Calculated properties

formula  space group  functional  average DOS within approximately ±0.2 eV of the Fermi level [states/eV per atom]
TiRhGe  #194  r2SCAN+D3(BJ)  0.577